DFT results

Q: What does DFT-r2SCAN give for zinc-blende GeSi?
A: The average linear CTE at 1000 K is 5.7 ppm/°C and the average linear CTE at 1300 K is 5.7 ppm/°C.

Q: What does DFT-r2SCAN give for CaMnGe (P4/nmm)?
A: The average linear CTE at 100 K is 9.5 ppm/°C, the average linear CTE at 200 K is 13.2 ppm/°C, the average linear CTE at room temperature is 14.1 ppm/°C, the average linear CTE at 400 K is 14.4 ppm/°C, the average linear CTE at 500 K is 14.6 ppm/°C and the average linear CTE at 700 K is 14.7 ppm/°C.

Task: estimate the DFT-r2SCAN result for alpha-SrSiO3 (C2/c).
Answer: average linear CTE at 1000 K 12.1 ppm/°C and average linear CTE at 1300 K 12.2 ppm/°C

Task: estimate the DFT-r2SCAN result for orthorhombic MnNiSi.
Answer: average linear CTE at 1000 K 13.8 ppm/°C

Q: What does DFT-r2SCAN give for Rh₂Al₅ (P6₃/mmc)?
A: The average linear CTE at 1000 K is 9.6 ppm/°C and the average linear CTE at 1300 K is 9.7 ppm/°C.

Q: What does DFT-r2SCAN give for Heusler Co2FeGe (Fm-3m)?
A: The average linear CTE at 100 K is 5.2 ppm/°C, the average linear CTE at 200 K is 8.7 ppm/°C, the average linear CTE at room temperature is 9.7 ppm/°C, the average linear CTE at 400 K is 10.1 ppm/°C, the average linear CTE at 500 K is 10.3 ppm/°C and the average linear CTE at 700 K is 10.4 ppm/°C.

Task: estimate the DFT-r2SCAN result for 6H-Ba₃ZnSb₂O₉.
Answer: average linear CTE at 100 K 8.8 ppm/°C, average linear CTE at 200 K 11.7 ppm/°C, average linear CTE at room temperature 12.9 ppm/°C, average linear CTE at 400 K 13.5 ppm/°C, average linear CTE at 500 K 13.9 ppm/°C and average linear CTE at 700 K 14.2 ppm/°C

Q: What does DFT-r2SCAN give for Sr₃Al₂N₄ (Pnna)?
A: The average linear CTE at 1000 K is 10.9 ppm/°C.

Q: What does DFT-r2SCAN give for Y₂CdGe₂ (P4/mbm)?
A: The average linear CTE at 1000 K is 14.1 ppm/°C.

Q: What does r2SCAN+rVV10 give for tetradymite-type Sb₂Te₂Se?
A: The average linear CTE at 1000 K is 15.7 ppm/°C.

Q: What does DFT-r2SCAN give for Ti5CuSb2 (I4/mcm)?
A: The average linear CTE at 1000 K is 12.5 ppm/°C and the average linear CTE at 1300 K is 12.6 ppm/°C.

Task: estimate the DFT-r2SCAN result for MgCN₂ (magnesium carbodiimide) (R-3m).
Answer: average linear CTE at 100 K 3.6 ppm/°C, average linear CTE at 200 K 9.1 ppm/°C, average linear CTE at room temperature 11.2 ppm/°C, average linear CTE at 400 K 12.1 ppm/°C, average linear CTE at 500 K 12.6 ppm/°C and average linear CTE at 700 K 13.2 ppm/°C

Q: What does DFT-r2SCAN give for Sr2YRuO6 (P21/c)?
A: The average linear CTE at 1000 K is 9.7 ppm/°C.

Task: estimate the DFT-r2SCAN result for V₅S₈ (pentavanadium octasulfide) (C2/m).
Answer: average linear CTE at 1000 K 12.1 ppm/°C

Task: estimate the DFT-r2SCAN result for Nb₄O₅ (P4₂/nmc).
Answer: average linear CTE at 1000 K 7.0 ppm/°C and average linear CTE at 1300 K 7.1 ppm/°C

Q: What does r2SCAN+rVV10 give for rhombohedral germanium(II) telluride?
A: The average linear CTE at 100 K is 12.9 ppm/°C, the average linear CTE at 200 K is 13.9 ppm/°C, the average linear CTE at room temperature is 14.1 ppm/°C, the average linear CTE at 400 K is 14.2 ppm/°C, the average linear CTE at 500 K is 14.2 ppm/°C and the average linear CTE at 700 K is 14.3 ppm/°C.
Experiment gives it a linear thermal expansion coefficient of 23 10⁻⁶/K (298 K).